Calculated properties

compound & space group & case & functional & remark & enthalpy of formation [eV/atom] & experiment \\
\hline
Zr$_{4}$SSe$_{4}$Te$_{3}$ & Pm, #6 & - & rVV10 & - & -1.05 & - \\
barium manganite & P6$_{3}$mc, #186 & - & GGA-PBE & doubtful: it includes the strain energy of another functional's geometry & -2.29 & - \\
Mo$_{3}$WS$_{8}$ & Imm2, #44 & - & SCAN & doubtful: it includes the strain energy of another functional's geometry & -0.93 & - \\
Bi$_{2}$SSe$_{2}$ & - & sheet & GGA-PBE & - & -0.39 & - \\
K4Ni7Si2 & R-3m & - & GGA-PBE & - & 0.25 & - \\
SrBaZr$_{2}$O$_{6}$ & P4/mmm, #123 & - & GGA-PBE & - & -3.26 & - \\
InSb & P4/mmm & started as P4/mmm & optB88-vdW & - & 0.09 & InSb (zincblende, F-43m): formation enthalpy = -30.5 kJ/mol, or -0.158 eV/atom (300 K) \\
TiSi$_{3}$O$_{8}$ & C2, #5 & - & RPBE & doubtful: it includes the strain energy of another functional's geometry & -2.74 & - \\
KTiHf$_{2}$O$_{6}$ & Amm2, #38 & - & SevenNet-0 (machine-learned potential) & - & -2.94 & - \\
BaSrZrNbO$_{6}$ & F$\bar{4}$3m, #216 & - & LAK & - & -3.33 & - \\
Cd$_{2}$HgZnS$_{4}$ & P3m1, #156 & - & SevenNet-0 (machine-learned potential) & - & -0.53 & - \\
PtMoS$_{4}$ & Imma, #74 & - & GGA-PBEsol & - & -0.39 & - \\
Cd$_{4}$HgSe$_{5}$ & P3m1, #156 & P3m1 ordering, 10% unlike pairs & GGA-PBEsol & - & -0.48 & - \\
K2BrI & P4/mmm & - & GGA-PBEsol & - & -1.72 & - \\
Co$_{2}$SeS & P$\bar{6}$m2, #187 & - & GGA-PBE & - & -0.18 & - \\
LaLuTa$_{2}$O$_{8}$ & P2, #3 & - & MACE-MPA-0 (machine-learned potential) & - & -3.43 & - \\
α-aluminium phosphate & - & - & r2SCAN meta-GGA & doubtful: it includes the strain energy of another functional's geometry & -2.92 & formation enthalpy = -1734 kJ/mol (hexagonal, 298.15 K) \\
Co$_{3}$Ag$_{3}$Sn$_{2}$ & R$\bar{3}$m, #166 & - & GGA-PBEsol & - & 0.18 & - \\
Nb$_{2}$AsP & Imm2, #44 & - & MACE-MPA-0 (machine-learned potential) & - & -0.81 & - \\
MgPbO$_{2}$ & P4mm, #99 & - & DFT-LDA & doubtful: it includes the strain energy of another functional's geometry & -1.90 & - \\
AlInN$_{2}$ & P4/nmm, #129 & - & WC & doubtful: it includes the strain energy of another functional's geometry & -0.43 & - \\
GaSb$_{3}$Se$_{3}$Te$_{3}$ & Cm, #8 & - & optB88-vdW & doubtful: it includes the strain energy of another functional's geometry & -0.17 & - \\
TbLa$_{3}$V$_{8}$As$_{8}$ & P4/mmm, #123 & - & GGA-PBE & - & -0.79 & - \\
CuHV2O6 & R3 & - & GGA-PBEsol & - & -1.74 & - \\
Pr$_{3}$ZnC & Pm$\bar{3}$m, #221 & - & SevenNet-l3i5 (machine-learned potential) & - & -0.11 & - \\
TaMoS2Se2 & P-6m2 & - & GGA-PBE & doubtful: it includes the strain energy of another functional's geometry & -0.82 & - \\
Ge$_{4}$SSe$_{2}$Te & Pmm2, #25 & - & GGA-PBEsol & - & -0.20 & - \\
lithium gallium telluride & R3m, #160 & - & GGA-PBE & - & -0.55 & - \\
TaNbO$_{4}$ & P2$_{1}$/c, #14 & - & RPBE & - & -2.52 & - \\
Ba$_{2}$SnZrO$_{6}$ & P4/mmm, #123 & - & SevenNet-l3i5 (machine-learned potential) & - & -2.72 & - \\
GeSiO$_{4}$ & P$\bar{3}$m1, #164 & - & r2SCAN meta-GGA & doubtful: it includes the strain energy of another functional's geometry & -2.27 & - \\
Pb$_{2}$CGe & P3m1, #156 & - & GGA-PBEsol & - & 1.05 & - \\